First-principles data

1. wurtzite aluminum nitride, Au replacing Al (AuAl), charge 0, spin 1, about C1 symmetry, nucleus: N with 3 Al at 1.86 to 1.89 Å and 1 Au at 2.18 Å, 2.18 Å from the atom with the most spin: DD-PBE0 on HSE06 geometries isotropic ¹⁴N hfcc 11.2 MHz, axial part b of the ¹⁴N hyperfine interaction (A∥ = a_iso + 2b) 9.80 MHz, ¹⁴N nuclear quadrupole coupling constant 4.18 MHz, net spin within the atom's Voronoi cell 0.406 electrons
2. zinc telluride (ZnTe) (F-43m, No. 216), Mn replacing Zn (MnZn): HSE06 (remark: this method missed its lab check) only stable charge state q 0.00 e
3. bare β-Si3N4 (10-10) surface, Cl atom (bonded to H, and to Si of the surface) of intact adsorbed HCl, surface coverage 0.76 nm⁻²: r2SCAN ΔSCF on r2SCAN+rVV10 geometries (remark: its lab check passed, but had no case like this; at best metastable, as a reacted form is lower; less sure, as electrons probably drifted into a level that the hole pulls down) Cl 2p3/2 binding energy (referenced to the vacuum level of the adsorbate-free surface, calibrated to one measured line) 208.15 eV
4. F-terminated Si(100)-(2×1) (one F per dimer atom), etch step (*Si)2(*SiF)SiF → the surface without it + SiF2(g) (SiF2 leaving, with its neighbour's F; biaxially strained by +2%), computational cell spanning 1.23 nm² in the surface plane: RPBE//r2SCAN+rVV10 (remark: r2SCAN+rVV10 missed its lab check on barriers; for the first to leave a perfect terrace) activation barrier 4.38 eV, reverse barrier height (from an intermediate state) 0.34 eV, effective activation energy E_a,eff (largest rise from any state to any subsequent state, desorption included) 4.38 eV
5. amorphous indium gallium zinc oxide with an atomic ratio of In:Ga:Zn = 5:1:6, Zn atom (neighbours O at 1.92, 1.94, 1.96 and 2.10 Å; nearest metal Zn at 3.05 Å; 1.87 Å from the defect) at an O vacancy (charge +2; the missing O was bonded to 1 In, 1 Ga and 2 Zn; nearest metals Zn at 1.9 Å, Zn at 2.2 Å, Ga at 2.4 Å, In at 2.6 Å and Zn at 3.1 Å): HSE06 on r2SCAN geometries (remark: such values missed their lab check; a learned potential made the glass; the sign means little, as η is near 1) ⁶⁷Zn NMR quadrupolar coupling parameter C_Q -17.4 MHz, quadrupolar asymmetry 0.96
6. interstitial Rh in amorphous GeSe, net charge +3, Fermi energy at midgap, cell average over ground-state sites: PBEsol on r2SCAN geometries (remark: not checked against measurements; a learned potential made the glass) solution energy with bulk rhodium as the reference state -0.10 eV, solution energy relative to an isolated Rh atom -6.77 eV
7. rock salt AlN with Zn on 8.33% of the cation sites and Sn on 8.33% of the cation sites, stress-free, one quasi-random Al40Zn4Sn4N48 cell: r2SCAN+rVV10 effective CN of N 5.9, average bond length of N 2.050 Å
8. NH3-assisted hydrolysis of the Ge–Si bond in the SiGe cluster model GeH3-SiH3 in aqueous solution, 3 additional explicit water molecules, 1 M etchant, direct pathway without adduct formation: LC-ωPBE-D3(BJ)/SMD//B3LYP-D4 (remark: this method missed its lab check) ΔG(separated reactants → reactant complex) at 25 °C 27.6 kJ mol⁻¹, Gibbs free energy change from the separated reactants to the bond-cleaved intermediate bearing a new group on the central atom at 25 °C 147.8 kJ mol⁻¹, Gibbs free energy of the second transition state (H transfer) relative to the separated reactants at 25 °C 151.7 kJ mol⁻¹, G_rel of the product complex (25 °C, reference: infinitely separated reactants) 29.3 kJ mol⁻¹
9. rutile stannic oxide, pair made of Nb replacing Sn and a Sn vacancy (NbSn–VSn), charge -2, spin 1/2, about C1 symmetry, nucleus: Sn with 6 O at 1.94 to 2.10 Å, 4.73 Å from the atom with the most spin: DD-PBE0 on HSE06 geometries net spin within the atom's Voronoi cell 0.000 electrons
10. C(100)-(2×1):H diamond with one H per dimer C, etch step (*C)2(*CH)CH + H2O(g) → (*C)(*CH)CH(OH) + *CH (H2O breaking the C-C back bond), computational cell spanning 1.01 nm² in the surface plane: transition-state theory on rev-vdW-DF2//r2SCAN+rVV10 (remark: r2SCAN+rVV10 missed its lab check on barriers) log10(r/s⁻¹) for barrier crossing per vacant site from the gas at 1 Torr and 25 °C -78.7, log10(r/s⁻¹) for barrier crossing per vacant site from the gas at 1 Torr and 250 °C -43.5, log10(r/s⁻¹) for barrier crossing per vacant site from the gas at 1 Torr and 600 °C -24.7, log base 10 of the per-second reaction rate constant of the adsorbed species at 25 °C -72.5
11. baddeleyite (zirconium oxide), Fe replacing Zr (FeZr), total magnetic moment 5 μB for q = +1 and 4 μB for q = 0: r2SCAN (remark: the spin is unsure; such energies were too low in their lab check) vertical luminescence energy for conduction-band electron capture, initial defect charge +1 3.09 eV
12. iridium (Ir) (Fm-3m, No. 225), Sc impurity: PBEsol on r2SCAN geometries (remark: the same calculation in r2SCAN missed its lab check on differences between solutes) equilibrium vacancy-mechanism diffusion activation energy Q, measured from its lowest-energy site 4.55 eV
13. free monolayer of h-BN, one impact of a neutral 25 eV F atom, incident along the normal, aimed at a point 0.1 Å from the highest B atom, on a line that passes 0.10 Å from B at the top and 1.38 Å from N at the top, slab at 0 K, at the moment of the greatest force on the projectile: r2SCAN (remark: not checked against measurements; one trajectory, not a mean) P.E. w.r.t. the resting slab and a non-interacting projectile 14.06 eV
14. dititanium nitride (Ti2N) (P4_2/mnm, No. 136), migration of the Pd interstitial: r2SCAN μ(Pd) in the lowest-energy state 0 μ_B, defect-induced volume change upon relaxation, lowest-energy state 14.6 Å^3, closest Pd-Ti contact in the lowest-energy structure 2.31 Å, closest Pd-N contact in the lowest-energy structure 2.65 Å
15. hexagonal lanthanum(III) oxide (P-3m1, No. 164), pair made of Si replacing La and H at an interstitial site (Si_La–H_i), charge -2, atom: O with 1 Si at 1.72 Å and 3 La at 2.50 to 2.77 Å, 1.7 Å from the defect: PBEsol ΔSCF on r2SCAN geometries (remark: such values missed their lab check) O 1s XPS chemical shift vs. the equivalent site in the defect-free crystal 0.46 eV, O 1s XPS chemical shift vs. the mean of all oxygen sites in the defect-free crystal 0.59 eV
16. ordered In0.25Al0.75P (P-43m, No. 215), B at an interstitial site (B_i), ordered phase of the alloy, optimal growth conditions for incorporation, B chemical potential -0.25 eV relative to its elemental reference: r2SCAN with HSE06 band edges (remark: a lower state may be missing; not checked against measurements) defect formation energy at mid-gap 3.70 eV
17. bare ZrN(100) following fluorine adsorption, 28.6 × 10¹⁴ cm⁻² F added, simulation cell with a 0.84 nm² cross-section parallel to the surface: r2SCAN+rVV10 (remark: a rebuilt layer, which a real surface needn't reach; its electronic state is in doubt; the slab may be too thin) avg. Bader partial charge prior to modification, surface Zr binding 1 added F 1.91 e, mean net atomic charge (Bader) after modification, surface Zr with 1 added F neighbors 2.20 e, ⟨d(Zr–N)⟩ of the intact back bonds before modification for surface Zr bonded to 1 of the added F atoms 2.288 Å, ⟨d(Zr–N)⟩ of the intact back bonds after modification for surface Zr bonded to 1 of the added F atoms 2.280 Å
18. β-silicon carbide, Pt replacing Si (PtSi), 3C polytype, charge +1, spin 1/2, about C1 symmetry, nucleus: Si with 4 C at 1.86 to 1.88 Å, 3.12 Å from the atom with the most spin: PBEsol on HSE06 geometries net spin within the atom's Voronoi cell 0.018 electrons
19. amorphous SiO2 with 4.1 OH per nm², band of the Si-O stretch of OH bonded to Hf and Si (one mode per cell) at the reacting site after the step O-H* + (O)2Hf(NEtMe)2* → (O)3Hf(NEtMe)* + HNEtMe (earlier: Hf(NEtMe)4 binds at O-H and loses NEtMe as HNEtMe, then the grafted group loses NEtMe as HNEtMe to another O-H), 1.5 nm² cell: rev-vdW-DF2 (remark: one small patch, and a learned potential made the glass; the product may have lower forms) mean internuclear distance r of the bonds taking part in the stretch 1.670 Å
20. an O vacancy with added N near the interface of amorphous SiO2 on amorphous InGaZnO4, 6.3 Å into the amorphous InGaZnO4 from interface 2: HISS (remark: one site in one model; a metastable level in HSE06; the glass itself may hold the carrier; includes a wider rearrangement of the stack; the same calculation in HSE06 missed its lab check) E_t − E_v (+2/+1), a-InGaZnO4 2.96 eV
21. amorphous In-Ga-Zn oxide (In:Ga:Zn = 1:4:1), O atom (bonded to 1 In and 2 Ga; 3.41 Å from the defect) at an O vacancy (charge +2; the missing O was bonded to 2 In and 1 Ga; nearest metals In at 2.3 Å, Ga at 2.7 Å, In at 2.8 Å, Ga at 3.1 Å and Ga at 3.3 Å): r2SCAN (remark: not checked against measurements; a learned potential made the glass; without the cell's charged background, about 0.2 eV higher per unit of positive charge; with the core hole its sign may differ) O 1s XPS binding energy shift (initial-state approximation) referenced to the mean of all O sites in the defect-free film -0.38 eV, change in the atom's initial-state O 1s binding energy on introducing the defect -0.07 eV
22. parallel bilayer of CdI2-type ZnBr2 on PtSe2 sliding from AbC AbC to AbC BcA stacking, site order bottom to top, uppercase = anion, coherently strained layers: r2SCAN+rVV10 (remark: not checked against measurements) sliding barrier out of AbC BcA stacking 15.85 meV per unit cell, sliding barrier per area (out of AbC BcA stacking) 1.337 meV/Å², sliding barrier relative to AbC AbC stacking 11.37 meV per unit cell
23. NbP (I41md), free-standing 1.09 nm thick (112) film, 10 atomic layers, unlike faces with the top one Nb-terminated, with 3.4 H atoms/nm² adsorbed in an ordered layer on the top face, 300 K, current along [11-1]: r2SCAN (remark: not checked against measurements; magnetic here, unlike the bulk, perhaps spuriously; functionals differ widely on its moments) ballistic conductance normalised to width 2.26 G₀/nm, G_ballistic/A 0.160 ×10¹⁵ S/m², specific ballistic conductance (G/A) divided by its bulk value 4.53, electrical conductivity normalized to the bulk value for the same constant relaxation time 2.50, majority-spin fraction of the ballistic conductance 65 %, ballistic conductance normalized to the clean-film value in the same crystallographic direction 0.758
24. ZnInGaO4 (R3m), Ba on In's site: DD-RSH-CAM (remark: the host's gap may be too wide; this method missed its lab check) E(+/−) - E_VBM 1.94 eV, E_CBM - E(+/−) 2.54 eV